DFT results

Task: estimate the r2SCAN+U result for Zn9Mn3(PO4)8 [P-1].
Answer: average partial charge on zinc by Bader partitioning 1.42 e, average partial charge on manganese by Bader partitioning 1.62 e, average partial charge on phosphorus by Bader partitioning 3.88 e and average partial charge on oxygen by Bader partitioning -1.52 e

Task: estimate the r2SCAN+U result for Pu3InK4O12 [P-1].
Answer: average partial charge on potassium by Bader partitioning 0.85 e, average partial charge on indium by Bader partitioning 1.99 e, average partial charge on plutonium by Bader partitioning 2.66 e and average partial charge on oxygen by Bader partitioning -1.12 e

Task: estimate the r2SCAN+rVV10 result for C11H9F3N2O3 [P-1].
Answer: average partial charge on carbon by Bader partitioning 0.38 e, average partial charge on hydrogen by Bader partitioning 0.09 e, average partial charge on oxygen by Bader partitioning -0.71 e, average partial charge on nitrogen by Bader partitioning -0.43 e and average partial charge on fluorine by Bader partitioning -0.68 e

Task: estimate the DFT-r2SCAN result for ScNbRh6 [Fm-3m].
Answer: average partial charge on scandium by Bader partitioning 1.61 e, average partial charge on niobium by Bader partitioning 1.45 e and average partial charge on rhodium by Bader partitioning -0.51 e